* Cd$_{3}$Hg$_{2}$S$_{5}$ in I-4m2, no. 119: DFT-r2SCAN volume 25.6 Å³ per atom
* SrCaRhGa in R3m, no. 160: DFT-r2SCAN volume 30.7 Å³ per atom
* Nb$_{6}$AlGa in Pm-3, no. 200: DFT-HSE06 volume 17.1 Å³ per atom
* Li$_{2}$SrSnSe$_{4}$ in I-42m, no. 121: DFT (LDA) volume 23.9 Å³ per atom